{"formula": "calcium adatom on a free-standing trigonal-prismatic (2H) WSe2 monolayer", "xc": "HSE", "remark": "lacks dispersion, which matters here; such sites, shapes and spins missed their lab check", "nearest-neighbour Ca–Se distance in charge state 0 [Å]": 3.06, "h_Ca above the outer atomic plane (q = 0) [Å]": 2.40, "atomic charge of Ca by Bader partitioning, total charge 0 [e]": 0.83}